Computed values

Calculations on Ni2Se3 (R-3) (-0.5% biaxial strain in the (0001) plane) with LAK yield a calculated band gap of 0.0 eV.
With DFT-HSE06, we obtain for BaCu2SnS4 (#23) a calculated band gap of 2.0 eV. In the lab, BaCu2SnS4 (trigonal, P31) shows a band gap of 1.88 eV.